First-principles data

compound & symmetry & case & theory & remark & result \\
\hline
LiS$_2$Sc & R$\bar{3}$m, no. 166 & (0001)-plane biaxial strain: -2% & PBE+D3(BJ)-ATM & without LO-TO splitting & highest zone-center phonon 384 cm⁻¹ \\
BiHf$_2$LiO$_6$ & Fm$\bar{3}$m, no. 225 & - & r2SCAN & doubtful & hole mass (harmonic mean over directions) 1.677 m_e \\